Computed values

formula & space group & case & method & mean density of states in a window of roughly ±0.4 eV centred on E$_{F}$ [states/eV per atom] \\
\hline
orthorhombic CuSn$_{4}$ intermetallic & Ccce, #68 & - & r2SCAN & 0.399 \\
orthorhombic AgCu$_{2}$Sn intermetallic & Pmn2$_{1}$, #31 & point defect In$_{\mathrm{Sn}}$, site fraction 1/8 & r2SCAN & 0.261 \\